DFT results

Ag3Bi4O12 (space group Im-3) by r²SCAN → net magnetic moment 0.00 μB/atom
AlNaSe2 (space group #122) by r²SCAN → calculated least direct gap 3.38 eV
Cs8I8O48Sn7U (space group #5) by r²SCAN → formation energy -1.22 eV/atom
Al2Nb6O11 (space group #164) by HSE06 → calculated least direct gap 2.02 eV